We ran DFT-r2SCAN on La3MoO6 in P63/mcm and found that its magnetic moment is 0.00 μB per atom.
We ran r²SCAN+U on MnO6SSr in P2_1/c, #14 and found that its magnetic moment is 0.00 μB per atom.
When CoFO2Sr in Pnma, #62 is calculated with r²SCAN+U, the magnetic moment is 0.00 μB per atom.
We ran DFT-r2SCAN on As5Ca3InW in Pm, #6 and found that its magnetic moment is 0.00 μB per atom.